Calculated properties

| Crystal | Symmetry | System | Functional | net magnetization [μ_B/atom] |
|---|---|---|---|---|
| Cu$_2$SiO$_4$ | I4$_1$/amd, tetragonal | biaxial ε$_∥$ = +1.6%, (001) plane | GGA-PBE | 0.27 |